DFT results

Task: estimate the r²SCAN result for Be(BF4)2 in C2.
Answer: density 2.11 g/cm³, energy above competing phases 30 meV/atom and cohesive energy 5.22 eV/atom

Q: What does PBEsol give for AlCs$_2$F$_5$ in P4/mmm?
A: The density is 3.93 g/cm³.

Task: estimate the r²SCAN result for As$_2$GeLi$_2$Mg$_4$ in P$\bar{3}$m1.
Answer: density 3.02 g/cm³, energy above competing phases 12 meV/atom and cohesive energy 2.88 eV/atom

Task: estimate the r²SCAN result for SnTh$_2$ in I4/mcm.
Answer: density 10.31 g/cm³, energy above competing phases -5 meV/atom, cohesive energy 5.56 eV/atom and states at Fermi level 0.66 per eV per atom